r2SCAN+rVV10 run on C6H18Cr2N12 in #148, at p = 2 GPa finished: volume = 9 Å³ per atom
DFT-r2SCAN run on Ir1 Y3 in #63 finished: volume = 27 Å³ per atom
LAK run on Ca1 Sb1 in #194, under biaxial strain of +1.5% in the (0001) plane (remark: doubtful: the k-mesh, or the interpolation on it, may be too coarse) finished: volume = 35 Å³ per atom
EAM (force field) run on PtCu5Al4 in P3m1 finished: volume = 14 Å³ per atom